DFT results

DFT-r2SCAN run on K2 Pd3 S4 (Fddd) finished: one-dimensional rms displacement of K atoms at 0 K = 0.075 Å, one-dimensional rms displacement of Pd atoms at 0 K = 0.042 Å, one-dimensional rms displacement of S atoms at 0 K = 0.055 Å